mTASK predicts that La₂Zn₃ in P3̄m1 (same cell size and shape as Sr₂Zn₃) has an electronic DOS in a window of about ±0.2 eV centered on the Fermi energy of 0.719 states/eV per atom.

DFT-HSE06 gives Bi₂Cd₂CsRb in P4mm an electronic DOS in a window of about ±0.2 eV centered on the Fermi energy of 0.068 states/eV per atom.

DFT (LDA) gives TeZr in Fm3̄m an electronic DOS in a window of about ±0.2 eV centered on the Fermi energy of 0.979 states/eV per atom, a ⟨vF⟩ of 5.895 10⁵ m/s and an energy difference ΔE with respect to the P6̄m2 phase of 432.5 meV atom⁻¹.

DFT (LDA) gives AgAl₄ in R3̄m an electronic DOS in a window of about ±0.2 eV centered on the Fermi energy of 0.352 states/eV per atom.

DFT-PBEsol gives GeMo₇ in Pm3̄ an electronic DOS in a window of about ±0.2 eV centered on the Fermi energy of 0.815 states/eV per atom, a Hill-averaged shear modulus GH of 87.19 GPa, an E_Hill of 235.3 GPa, an elastic stiffness constant C11 of 457.5 GPa, an elastic stiffness constant C12 of 161.6 GPa and an elastic stiffness constant C44 of 60.30 GPa.

DFT-PBEsol gives NW₂ in Pnnm an electronic DOS in a window of about ±0.2 eV centered on the Fermi energy of 0.540 states/eV per atom, an intraband plasma frequency ωp (isotropic average) of 5.830 eV and a (ρλ)_avg over directions of 8.313 10⁻¹⁶ Ω m².

TM predicts that Mn5Fe in P-62m has an electronic DOS in a window of about ±0.2 eV centered on the Fermi energy of 1.256 states/eV per atom.

DFT-HSE06 gives AlZr₂ in I4/mcm (same cell size and shape as Zr₂Si) an electronic DOS in a window of about ±0.2 eV centered on the Fermi energy of 0.741 states/eV per atom.

DFT (LDA) predicts that MoCo4Al3 in P4/mmm has an electronic DOS in a window of about ±0.2 eV centered on the Fermi energy of 0.771 states/eV per atom, an electron spin polarization in an energy window around EF of 19.70 % and a largest local magnetic moment (spin contribution) of 0.624 μ_B.

DFT-HSE06 gives SiTiV in P4/nmm (same cell size and shape as ZrTiSi) an electronic DOS in a window of about ±0.2 eV centered on the Fermi energy of 0.777 states/eV per atom.

rMS-RPBEl gives CN₃TaZr₃ in Amm2 an electronic DOS in a window of about ±0.2 eV centered on the Fermi energy of 0.309 states/eV per atom.

DFT-PBEsol predicts that Cu₂Ru in Immm (same cell size and shape as AgCu₂) has an electronic DOS in a window of about ±0.2 eV centered on the Fermi energy of 1.224 states/eV per atom, a ⟨vF⟩ of 2.711 10⁵ m/s, an intraband plasma frequency ωp (isotropic average) of 5.114 eV and a (ρλ)_avg over directions of 7.073 10⁻¹⁶ Ω m².

AM05 predicts that Au₂CaGa₂Sr in P3̄m1 (uniaxial strain ε = -0.75% along [11̄00]) has an electronic DOS in a window of about ±0.2 eV centered on the Fermi energy of 0.565 states/eV per atom.

DFT-HSE06 predicts that BCa₂Co₂Si in Immm (-1% biaxial strain parallel to (100)) has an electronic DOS in a window of about ±0.2 eV centered on the Fermi energy of 0.321 states/eV per atom, an E(ε) − E(0) of 1.857 meV atom⁻¹ and a mean in-plane stress (negative in compression) of -1.700 GPa.

DFT-HSE06 predicts that MgZn₆Zr in P4/mmm has an electronic DOS in a window of about ±0.2 eV centered on the Fermi energy of 0.466 states/eV per atom.

WC gives MgSrZn₃ in I4̄m2 an electronic DOS in a window of about ±0.2 eV centered on the Fermi energy of 0.551 states/eV per atom.

vdW-DF-cx+SOC gives S₃SeTiV in Cm an electronic DOS in a window of about ±0.2 eV centered on the Fermi energy of 0.545 states/eV per atom, a largest local magnetic moment (spin contribution) of 0.884 μ_B and a maximum absolute local orbital moment of 0.016 μ_B.

DFT (LDA) gives Hg₃La₄Zn in P4/mmm (at a pressure of 8 GPa) an electronic DOS in a window of about ±0.2 eV centered on the Fermi energy of 0.935 states/eV per atom.

r2SCAN+rVV10 gives BaO₆PPd in P312 an electronic DOS in a window of about ±0.2 eV centered on the Fermi energy of 0.549 states/eV per atom.

LDA+U gives CuO₂Sr in Cmcm (at a pressure of 2.5 GPa) an electronic DOS in a window of about ±0.2 eV centered on the Fermi energy of 0.169 states/eV per atom.

mBEEF predicts that alpha-O₄Sr₂V in I4/mmm (+1.6% biaxial strain parallel to (100)) has an electronic DOS in a window of about ±0.2 eV centered on the Fermi energy of 0.279 states/eV per atom, an electron spin polarization in an energy window around EF of 99.83 % and a largest local magnetic moment (spin contribution) of 1.058 μ_B.

DFT (LDA) gives ScNb2B6 in P6/mmm an electronic DOS in a window of about ±0.2 eV centered on the Fermi energy of 0.203 states/eV per atom.

MS-PBEl gives 1T-MnSe₂ in P3̄m1 (+2.25% biaxial strain parallel to (0001)) an electronic DOS in a window of about ±0.2 eV centered on the Fermi energy of 0.241 states/eV per atom, a ⟨vF⟩ of 4.522 10⁵ m/s, an electron spin polarization in an energy window around EF of 78.71 % and a largest local magnetic moment (spin contribution) of 3.362 μ_B. Experiment gives unstrained MnSe2 (cubic, Pa-3) an ordered moment of 5 μB (for Mn, 4.2 K).

OFR2 predicts that Pt2Mo-type VNi2 in Immm (-1.6% biaxial strain in the (010) plane) has an electronic DOS in a window of about ±0.2 eV centered on the Fermi energy of 0.825 states/eV per atom and a ⟨vF⟩ of 3.680 10⁵ m/s.